According to r2SCAN, from the Fermi surface, Y<sub>3</sub>Sc<sub>3</sub>OsTe<sub>2</sub> [P-62m] has a mean plasma energy ħω_p of 1.85 eV. At the r2SCAN, from the Fermi surface level, Mn3Pd3Si2As [P-62m] shows a mean plasma energy ħω_p of 3.25 eV. At the r2SCAN, from the Fermi surface level, TiNbRe<sub>2</sub> [Fm-3m] shows a mean plasma energy ħω_p of 6.77 eV. According to r2SCAN, from the Fermi surface, antiperovskite Mn<sub>3</sub>PdN has a mean plasma energy ħω_p of 3.06 eV. According to r2SCAN, from the Fermi surface, CsRuPt<sub>3</sub>P<sub>2</sub> [I4/mmm] has a mean plasma energy ħω_p of 3.02 eV. According to PBEsol, from the Fermi surface, Y<sub>3</sub>Rh<sub>2</sub>Ge<sub>3</sub> [Cmcm] has a mean plasma energy ħω_p of 2.84 eV. According to r2SCAN, from the Fermi surface, rock-salt silver(II) oxide has a mean plasma energy ħω_p of 6.81 eV. According to r2SCAN+rVV10, from the Fermi surface, Ca<sub>2</sub>Zn<sub>2</sub>Br [P6<sub>3</sub>/mmc] has a mean plasma energy ħω_p of 3.75 eV. At the r2SCAN+rVV10, from the Fermi surface level, NiBi<sub>6</sub>Br [C2/m] shows a mean plasma energy ħω_p of 2.38 eV. At the r2SCAN, from the Fermi surface level, Ni2CuAl [Fm-3m] shows a mean plasma energy ħω_p of 6.38 eV. At the PBEsol, from the Fermi surface level, BaPd<sub>2</sub>Bi<sub>2</sub> [P4/nmm] shows a mean plasma energy ħω_p of 3.94 eV. At the r2SCAN+rVV10, from the Fermi surface level, La2Ge2Br [I41/amd] shows a mean plasma energy ħω_p of 2.46 eV. According to r2SCAN+rVV10, from the Fermi surface, CuTh2Te6 [P21/m] has a mean plasma energy ħω_p of 3.77 eV. At the r2SCAN, from the Fermi surface level, SrRh<sub>2</sub>P<sub>2</sub> [I4/mmm] shows a mean plasma energy ħω_p of 4.31 eV. At the r2SCAN+D4, from the Fermi surface level, RhTe<sub>3</sub> [Pnnm] shows a mean plasma energy ħω_p of 2.56 eV. According to r2SCAN, from the Fermi surface, Th<sub>4</sub>Si<sub>3</sub>Te<sub>2</sub> [R-3m] has a mean plasma energy ħω_p of 3.25 eV. According to r2SCAN, from the Fermi surface, Ta2Ni3Pt3 [P21/m] has a mean plasma energy ħω_p of 2.55 eV. According to r2SCAN+rVV10, from the Fermi surface, Zr<sub>2</sub>SnSb<sub>3</sub> [Pmc2<sub>1</sub>] has a mean plasma energy ħω_p of 2.76 eV. According to r2SCAN, from the Fermi surface, inverse Heusler Fe<sub>2</sub>RhGe has a mean plasma energy ħω_p of 5.40 eV. At the r2SCAN, from the Fermi surface level, Zr2Rh [I4/mcm] shows a mean plasma energy ħω_p of 3.59 eV. At the r2SCAN+rVV10, from the Fermi surface level, Zr<sub>5</sub>Sn<sub>2</sub>N<sub>3</sub> [R-3m] shows a mean plasma energy ħω_p of 4.22 eV. According to r2SCAN, from the Fermi surface, D022 tantalum trialuminide has a mean plasma energy ħω_p of 1.88 eV. At the r2SCAN, from the Fermi surface level, BiNbS2 [P63/mmc] shows a mean plasma energy ħω_p of 5.11 eV. According to r2SCAN+rVV10, from the Fermi surface, La<sub>2</sub>H<sub>5</sub> [I4<sub>1</sub>/amd] has a mean plasma energy ħω_p of 2.33 eV.